1. SrRh<sub>2</sub>B<sub>2</sub>N (#139): r2SCAN unit-cell parameter a 3.851 angstrom, unit-cell parameter c 10.15 angstrom, D<sub>calc</sub> 7.260 g/cm3, average nearest-neighbour interatomic distance 1.910 angstrom, smallest first-neighbour distance of rhodium 2.220 angstrom, d<sub>max</sub> from Rh to its first coordination shell 2.220 angstrom